Computed values

LDA gives ZrPtGe2 (P4/nmm) a formation energy of -0.72 eV/atom. WC gives ordered Hf0.5Zr0.5GeO4 (P-42m) (remark: doubtful: it includes the strain energy of another functional's geometry) a formation energy of -2.39 eV/atom. rev-vdW-DF2 predicts that MoOBrCl3 (P1) has a formation energy of -1.22 eV/atom. LDA gives Rh7Al (Fm-3m) (remark: doubtful: it includes the strain energy of another functional's geometry) a formation energy of -0.25 eV/atom.